Simulation summary

Within r2SCAN+D4+SOC, orthorhombic AsBi3Ga2In2 (Pmm2) (remark: doubtful: it includes the strain energy of another functional's geometry) is found to have an enthalpy of formation of -0.1 eV per atom.

rhombohedral IrKS2 (R-3m) was studied in GGA-PBEsol, where its enthalpy of formation equals -0.5 eV per atom.

Within r2SCAN+SOC, hexagonal BNaRh3 (P6/mmm) is found to have an enthalpy of formation of -0.1 eV per atom.

trigonal MgSe2Sn (P-3m1) was studied in vdW-DF3-opt2, where its enthalpy of formation equals -0.8 eV per atom.

Within AM05, tetragonal Ag2Cu5 (I4/mmm) (remark: doubtful: it includes the strain energy of another functional's geometry) is found to have an enthalpy of formation of 0.1 eV per atom.

Within GGA-PBEsol, rhombohedral CdCl6Na2Pb (R3) is found to have an enthalpy of formation of -1.4 eV per atom.

Within TPSS, HfCo2Cu (P4/mmm) is found to have an enthalpy of formation of -0.2 eV per atom.

cubic As3NSc4 (Pm-3m) was studied in HSE (remark: doubtful: it includes the strain energy of another functional's geometry), where its enthalpy of formation equals -1.4 eV per atom.

V2GeSi3 (Amm2) was studied in LDA (remark: doubtful: it includes the strain energy of another functional's geometry), where its enthalpy of formation equals -0.4 eV per atom.

rhombohedral CuNO3 (R-3c) was studied in SevenNet-l3i5 (machine-learned potential), where its enthalpy of formation equals -0.2 eV per atom.

PdCuSb2 (P-3m1) was studied in LDA, where its enthalpy of formation equals -0.2 eV per atom.

Sn3PbS8 (R-3) was studied in r²SCAN, where its enthalpy of formation equals -0.3 eV per atom.

Within PET-OMat-S (machine-learned potential), orthorhombic Ga4InP5 (Imm2) is found to have an enthalpy of formation of -0.4 eV per atom.

Within HSE, triclinic GeMg4P8Sn3 (P1) (remark: doubtful: two programs disagree under PBEsol) is found to have an enthalpy of formation of -0.4 eV per atom.

tetragonal As2CuGa3Te2 (P-4m2) was studied in WC (remark: doubtful: it includes the strain energy of another functional's geometry), where its enthalpy of formation equals -0.2 eV per atom.

ReNbB2 (Amm2) was studied in AM05, where its enthalpy of formation equals -0.5 eV per atom.

monoclinic Br2CrH4O2 (C2/m) was studied in HSE (remark: doubtful: it relaxed to a cell whose proportions differ from the given one's by over 8%), where its enthalpy of formation equals -1.2 eV per atom.

monoclinic LaNa2S3ScSe (Pm) was studied in MACE-MPA-0 (machine-learned potential), where its enthalpy of formation equals -1.7 eV per atom.

trigonal Ge8SiSn3 (P3m1) was studied in GGA-PBEsol, where its enthalpy of formation equals 0.1 eV per atom.

trigonal AlAs2In2Sb (P3m1) was studied in LDA (remark: doubtful: it includes the strain energy of another functional's geometry), where its enthalpy of formation equals -0.2 eV per atom.

Within PET-OMAD-S (machine-learned potential), orthorhombic Cd2MgS2Te (Imm2) is found to have an enthalpy of formation of -0.7 eV per atom.

LaCu2Al (R-3m) was studied in PET-MAD-S 1.6 (machine-learned potential), where its enthalpy of formation equals -0.4 eV per atom.

trigonal C5HfMo2Si2 (P3m1) was studied in vdW-DF-cx, where its enthalpy of formation equals 0.1 eV per atom.

Within BEEF-vdW, trigonal N5Nb2Ru2Ta (P3m1) is found to have an enthalpy of formation of -0.2 eV per atom.

Within PET-OMAD-S (machine-learned potential), orthorhombic AuGaSTe (I212121) is found to have an enthalpy of formation of -0.2 eV per atom.

ScTaO4 (I41md) was studied in GGA-PBEsol, where its enthalpy of formation equals -3.2 eV per atom.

Within r²SCAN, CuNiSn4 (P4/mmm) is found to have an enthalpy of formation of 0.0 eV per atom.

tetragonal AsGe4P3 (I4mm) was studied in GGA-PBEsol, where its enthalpy of formation equals 0.0 eV per atom.

orthorhombic KLi2S2SbSe2 (Fmm2) was studied in GGA-PBEsol, where its enthalpy of formation equals -0.8 eV per atom.

tetragonal Ba2GaO6Ta (P4/mmm) was studied in LDA (remark: doubtful: it includes the strain energy of another functional's geometry), where its enthalpy of formation equals -3.1 eV per atom.

Within GGA-PBEsol, tetragonal Al4PdSi (P4/mmm) is found to have an enthalpy of formation of -0.3 eV per atom.

Within SG4, cubic CdCu2Mg (Fm-3m) is found to have an enthalpy of formation of 0.0 eV per atom.